Computed values

| compound | symmetry | case | functional | remark | result |
|---|---|---|---|---|---|
| hydrogen-terminated Si(001)-2×1 surface, in-plane strain −1.5% (positive = tensile) | - | reaction PH3(g) + H* → PH2* + H2(g) (exchange with a surface group; the two bonds swap partners) at a surface Si atom, surface supercell of 2.29 nm² | r2SCAN+rVV10 | - | length of the new P-Si bond in the product 2.27 Å |
| an O vacancy with added Cl near the interface of amorphous Al2O3 on bixbyite In2O3(001) | - | 0.1 Å into the amorphous Al2O3 from interface 1 | DFT-HSE06 | one site in one model; a nearby site is lower; a lower state of another sort isn't counted; a lower structure may be missing; not checked against measurements | passivation reaction energy (negative if exothermic) exchanging atoms with Cl2 molecules (Fermi level at mid-gap of bixbyite In2O3) 0.57 eV; passivation reaction energy (negative if exothermic) from HCl, releasing 1/2 H2 (Fermi level at mid-gap of bixbyite In2O3) 1.55 eV |
| NaCl-type Al0.67Sc0.33N with Gd substituting 2.08% of the cations | - | stress-free, Al31Sc16GdN48 SQS supercell, one configuration | HSE06 on r2SCAN+rVV10 geometries | this method missed its lab check; 4f levels left out | calculated band gap (counting any defect levels) 2.2 eV |
| atomic H adsorbed on TiN(111), with a full layer of O in the places of the next N, and H on one O in three | - | coverage 1.08 per nm², reacted: H2 (with H from the surface, unbound) | rev-vdW-DF2 | not checked against measurements; an idealized termination; other products may be lower | reactive adsorption energy from the gas (negative if exothermic) -2.66 eV |
| bare (-111) surface of the monoclinic polymorph of HfO2 | - | ordered monolayer of the alcohol C12H26O (R-OH → RO* + H*, R = dodecyl, H* on a surface anion), areal density 2.29 nm⁻², 1-molecule supercell | optB88-vdW on rev-vdW-DF2 geometries | this kind of calculation missed its lab check; such changes were mostly too negative | change in work function on coating (the step in the vacuum level, with no band bending) -0.63 eV |
| SiO2 | P3121 | α-quartz structure, in biaxial tension in (0001), equal strains in the plane, free along its normal | DFT-r2SCAN | - | mean in-plane true stress (at 6.2% biaxial strain) 4.95 GPa; mean in-plane true stress (at 6.5% biaxial strain) 5.32 GPa; mean in-plane true stress (at 7% biaxial strain) 6.01 GPa; mean in-plane true stress (at 8% biaxial strain) 7.48 GPa; mean in-plane true stress (at 10% biaxial strain) 10.4 GPa; mean in-plane true stress (at 12% biaxial strain) 13.3 GPa |
| loss of O⁻ from ReO3H on gas-phase electron attachment to leave neutral ReO2H | - | - | PBE0-D3(BJ)//ωB97X-D3(BJ) | not checked against measurements; a ground state's spin is unsure | thermochemical threshold energy at 0 K 5.19 eV |
| aqueous C2H2O4 | - | singlet, protonated at carboxyl O ×2; ligand, in any protonation state: oxalate | ωB97M-V/SMD//B3LYP-D4 with 12 explicit outer waters | - | mean total intrinsic atomic orbital charge on the outer waters 0.19 e |